Computed values

Task: estimate the B3LYP-D4/C-PCM result for the intermediate in the aqueous cleavage of the B-O bond of B(OH)2-OPO(OH)2 (a cluster model of borophosphosilicate glass) by HF2⁻ (3 further explicit waters, etchant at 1 mol/L, associative path; at this point: adduct).
Answer: B–O_LG distance (LG: leaving group) 1.489 Å, boron–fluorine distance in the new bond 1.430 Å and angle between the newly formed bond and the leaving-group bond 109 deg

Q: What does DFT (LDA) give for B-doped wurtzite Ga0.75Sc0.25N with B on 16.7% of cation sites (stress-free, one quasi-random Ga28Sc12B8N48 cell, lowest unconstrained path found for polarization reversal in 48 formula units) (remark: not checked against measurements)?
A: The ferroelectric switching barrier is 43.3 meV per formula unit.